Calculated properties

trigonal ordered Ga0.5Al0.5N in P3m1, O substituting for N (ON) / HSE06 / defect's donor level by HSE06, below the conduction-band bottom 0.08 eV / defect's acceptor level by HSE06, above the valence-band top 4.14 eV / defect's deepest level by HSE06, from the nearer band edge 0.08 eV